Calculated properties

Compound	Space group	Theory	Formation energy referenced to the I41md phases of Al₂Se₂Te and Al₂S₂Te [meV/atom]
Al₄SeS₃Te₂	Cm, no. 8	B1WC	0.833